Computed values

amorphous In-Ga-Zn oxide (In:Ga:Zn = 2:1:2), O atom (bonded to 1 In, 1 Ga and 1 Zn; to 2 In, 1 Ga and 1 Zn without the defect; 2.79 Å from the defect) at an O vacancy holding one H (charge +1; as H on metal; the missing O was bonded to 2 In and 1 Zn; nearest metals In at 2.1 Å, Zn at 2.5 Å, Zn at 2.6 Å, In at 2.7 Å and Zn at 3.2 Å) by HSE06 on r2SCAN geometries (remark: such values missed their lab check; a learned potential made the glass) → NQCC C_Q for ¹⁷O 5.00 MHz
amorphous In-Ga-Zn oxide (In:Ga:Zn = 10:1:1), O atom (bonded to 4 In; 2.82 Å from the defect) at an O vacancy (charge +2; the missing O was bonded to 4 In; nearest metals In at 2.3 Å, In at 2.5 Å, In at 2.5 Å, In at 3.1 Å and In at 3.6 Å) by r2SCAN (remark: such values missed their lab check; a learned potential made the glass) → NQCC C_Q for ¹⁷O 3.38 MHz, quadrupole asymmetry parameter η 0.49